## gaseous GeMe3(acac), name: (acetylacetonato)trimethylgermane
G0W0@ωB97X-D3(BJ)//ωB97X-D3(BJ) results
remark: not checked against measurements
binding energy of occupied level 20, counted from the highest, with levels of like energy grouped: 21.9 eV
binding energy of occupied level 21, counted from the highest, with levels of like energy grouped: 22.5 eV
binding energy of occupied level 22, counted from the highest, with levels of like energy grouped: 22.8 eV
binding energy of occupied level 23, counted from the highest, with levels of like energy grouped: 23.8 eV
binding energy of occupied level 24, counted from the highest, with levels of like energy grouped: 24.7 eV
binding energy of occupied level 25, counted from the highest, with levels of like energy grouped: 31.3 eV

## gaseous In(C5Me5), name: (pentamethylcyclopentadienyl)indium
G0W0@ωB97X-D3(BJ)//ωB97X-D3(BJ) results
remark: not checked against measurements
binding energy of occupied level 20, counted from the highest, with levels of like energy grouped: 26.6 eV

## gaseous Ga(CH2Ph)Cl2, name: (benzyl)dichlorogallium
G0W0@ωB97X-D3(BJ)//ωB97X-D3(BJ) results
remark: not checked against measurements
binding energy of occupied level 20, counted from the highest, with levels of like energy grouped: 24.3 eV
binding energy of occupied level 21, counted from the highest, with levels of like energy grouped: 24.5 eV
binding energy of occupied level 22, counted from the highest, with levels of like energy grouped: 24.9 eV
binding energy of occupied level 23, counted from the highest, with levels of like energy grouped: 26.8 eV
binding energy of occupied level 24, counted from the highest, with levels of like energy grouped: 27.2 eV
binding energy of occupied level 25, counted from the highest, with levels of like energy grouped: 27.3 eV

## gaseous TMCTS, name: 2,4,6,8-tetramethylcyclotetrasiloxane
G0W0@ωB97X-D3(BJ)//ωB97X-D3(BJ) results
remark: not checked against measurements
binding energy of occupied level 20, counted from the highest, with levels of like energy grouped: 22.7 eV
binding energy of occupied level 21, counted from the highest, with levels of like energy grouped: 30.0 eV
binding energy of occupied level 22, counted from the highest, with levels of like energy grouped: 30.6 eV
binding energy of occupied level 23, counted from the highest, with levels of like energy grouped: 31.3 eV

## gaseous GaMe2(dmp), name: (3-dimethylaminopropyl)dimethylgallium
G0W0@ωB97X-D3(BJ)//ωB97X-D3(BJ) results
remark: not checked against measurements
binding energy of occupied level 20, counted from the highest, with levels of like energy grouped: 23.7 eV
binding energy of occupied level 21, counted from the highest, with levels of like energy grouped: 23.9 eV
binding energy of occupied level 22, counted from the highest, with levels of like energy grouped: 23.9 eV
binding energy of occupied level 23, counted from the highest, with levels of like energy grouped: 24.0 eV
binding energy of occupied level 24, counted from the highest, with levels of like energy grouped: 24.8 eV
binding energy of occupied level 25, counted from the highest, with levels of like energy grouped: 29.4 eV